First-principles data

| crystal | system | functional | remark | energy of the segregated solute minus that of the solute on an interstitial site in bulk W [eV] |
|---|---|---|---|---|
| O at the Σ9 (221)[1-10] symmetric tilt grain boundary in bcc W | most stable interstitial site, one solute atom per 0.90 nm² | r²SCAN | this method missed its lab check | -3.54 |